Simulation summary

A surface Ni atom (bonded to 4 Si, and to I of the adsorbate; 0.2 Å above the adsorbate-free surface's top heavy atom; one of 2 alike) beside reacted HfI4 (split into HfI2 (on Ni and Si), I (on Ni) and I (on Si)) on clean (010) face of orthorhombic NiSi (Pnma, shortest axis b) (coverage = 0.89/nm2) was studied in r²SCAN+rVV10 (remark: the thin slab distorts; the surface is metastable, as it has a lower form; other products may be lower), where its minimum Ni–Si bond length equals 2.23 Å, its longest Ni–Si bond equals 2.36 Å and its Ni(surface)-I(adsorbate) bond distance equals 2.81 Å.